CH₃CH₂OH* + F* → CH₃CH₂O* + HF* on Ru(0001) (11.8 F/nm² precoverage), surface cell area 1.02 nm² by harmonic transition-state theory on optB88-vdW//rev-vdW-DF2 (remark: the same calculation in rev-vdW-DF2 missed its lab check on clean surfaces' barriers; an adsorbed state may be short-lived) => log10 of the site-normalized backward rate constant in s⁻¹ at unit coverages, 300 °C 2.4
reaction Ir(C2H4)2(acac)* + O* → Ir(CH3C(O)CHC(CH2)O)(C2H4)2* + OH* on Ir(100), acac: acetylacetonate by harmonic transition-state theory on optB88-vdW//rev-vdW-DF2 (remark: the same calculation in rev-vdW-DF2 missed its lab check on barriers; a bond is so stretched that an adsorbate may be little more than its pieces) => log10 of the site-normalized backward rate constant in s⁻¹ at unit coverages, 300 °C -1.8